First-principles data

According to LAK ΔSCF on r2SCAN geometries, an O atom (of a hydroxyl; neighbours Zn at 2.11 Å (which has 4 O), In at 2.35 Å (6 O), In at 2.44 Å (6 O); H at 0.972 Å; 0.97 Å from the defect) at interstitial H (charge +1; as a hydroxyl; nearest metals Zn at 2.4 Å, In at 2.8 Å, In at 2.8 Å, In at 2.9 Å and In at 3.2 Å) in amorphous In-Zn-O with In:Zn = 2:1 (remark: a learned potential made the glass; without the cell's charged background, about 0.2 eV higher per unit of positive charge) has an E_B(O 1s) − ⟨E_B(O 1s, defect-free film)⟩ of 2.04 eV.
According to r2SCAN ΔSCF, the (Sc_{Hf}–Sc_{Hf}) defect complex in monoclinic HfO2 (#14) (charge 0, atom: O with 1 O at 1.49 Å, 1 Sc at 2.10 Å and 1 Hf at 2.23 Å, 2.1 Å from the defect) (remark: such values missed their lab check) has an oxygen 1s core-electron binding energy minus its value at the same site in the defect-free lattice of 2.45 eV, an O 1s core-level binding energy shift relative to the average over O sites in the perfect crystal of 2.21 eV, an O 1s BE shift due to initial-state effects, relative to the same lattice site in the pristine bulk of 2.44 eV and a ΔE_B(O 1s) due to final-state effects (vs. the same site in the pristine host) of 0.01 eV.